Computed values

When NaZnP (P-6m2, hexagonal) is calculated with mBJ, the calculated band gap in mBJ is 1.39 eV.
We ran mBJ on Cs6Tl4Ca5Cl20 (Imm2, orthorhombic) and found that its calculated band gap in mBJ is 4.51 eV.